Within LAK on r2SCAN geometries, an O atom (bonded to 1 In and 2 Zn; 3.14 Å from the defect) at an O vacancy (charge +2; the missing O was bonded to 2 In, 1 Ga and 1 Zn; nearest metals In at 2.3 Å, In at 2.3 Å, Zn at 2.5 Å, Ga at 2.9 Å and Ga at 3.2 Å) in InGaZnO₄ (amorphous) (remark: such values missed their lab check; a learned potential made the glass) is found to have a C_Q(¹⁷O) of 4.81 MHz.